Computed values

## interstitial O near the interface of amorphous Al2O3 on amorphous In3GaZn2O8, 2.5 Å into the amorphous In3GaZn2O8 from interface 2, bonded to 1 Ga + 2 In + 1 Zn at charge +1, bonded to 3 In + 1 Zn at charge -2
DFT (r2SCAN) results
remark: one site in one model; not converged with the cell's size; the same calculation in HSE06 missed its lab check
effective electron correlation energy, U_eff, of the defect in charge state -1: -0.84 eV

## Si vacancy near the Si₂N₂O/Si(001) interface, 2.3 Å into the Si from interface 1, at a site bonded to 4 Si
DFT (r2SCAN) results
remark: one site in one model; a nearby site is lower; a lower state of another sort isn't counted; includes a wider rearrangement of the stack; not converged with the cell's size; the same calculation in HSE06 missed its lab check
effective electron correlation energy, U_eff, of the defect in charge state +1: 0.52 eV
effective electron correlation energy, U_eff, of the defect in charge state -1: -0.29 eV

## S_O defect near the amorphous HfO₂/1L MoS₂ interface, 5.5 Å into the amorphous HfO2 from interface 2, at a site bonded to 3 Hf
HISS results
remark: one site in one model; not converged with the cell's size; its depth differs with its charge; the same calculation in HSE06 missed its lab check
effective electron correlation energy, U_eff, of the defect in charge state +3: -1.24 eV
effective electron correlation energy, U_eff, of the defect in charge state +2: 1.75 eV
effective electron correlation energy, U_eff, of the defect in charge state +1: -1.36 eV

## V_Ga near the interface of SiO₂ on the polar faces of GaN, 5.9 Å into the GaN from interface 1, the Ga face, (0001), of GaN against SiO2, at a site bonded to 4 N
DFT (r2SCAN) results
remark: one site in one model; the defect moves or rebonds away from this site; a broken-symmetry spin state; the same calculation in HSE06 missed its lab check
effective electron correlation energy, U_eff, of the defect in charge state +1: 0.05 eV